First-principles data

According to r²SCAN, a neutral La vacancy in LaOH [R3̄m, No. 166] (24-atom cell) has a mean outward shift of the defect site's first shell of neighbours of 0.593 Å and a largest shift of a host atom of 1.187 Å.
At the HSE level, a neutral Te vacancy (next to 4 Hg) in MgCd3Hg2Te6 [P3m1] (36-atom cell) shows a calculated widest gap near the Fermi level of 0.779 eV and a calculated gap between filled and empty levels of 0.779 eV.
At the GGA-PBEsol level, a P dopant on a N site (next to 1 C) in Mn(dca)2 [P4₂/mnm, No. 136] (1 in 24) (remark: not the ground state) shows a substitution energy of 1.64 eV.
At the HSE level, a Li dopant on a Cr site in cubic Laves phase TaCr₂ (6.25% Li) shows a density of states within about 0.4 eV of the Fermi level of 0.451 states/eV per atom.
According to optB88-vdW, a neutral S vacancy (site 1 of 3) in Cd₄Hg₂S₅Te [C222, No. 21] (24-atom cell, from the pure elements) (remark: doubtful: it includes the strain energy of another functional's geometry) has a formation energy of 1.99 eV.
According to r²SCAN+rVV10, neutral interstitial H in Ba₃Mg₂Al₇ [C2/m, No. 12] (36-atom cell, from the pure elements) has a formation energy of 0.03 eV.
At the DFT-LDA level, the (11-20) surface of RbMgRhCl6 [P312] (12.5 Å film) (remark: doubtful: it includes the strain energy of another functional's geometry) shows a surface energy of 0.45 J/m².
According to HISS, a nanosheet of AcTlI has an electron affinity of 3.36 eV.